Computed values

With r2SCAN+rVV10, we obtain for KPd3Br7 in P2 an enthalpy of formation of -0.63 eV/atom.
With DFT (r2SCAN), we obtain for Ba2FeNiO6 in P4/mmm an enthalpy of formation of -1.95 eV/atom.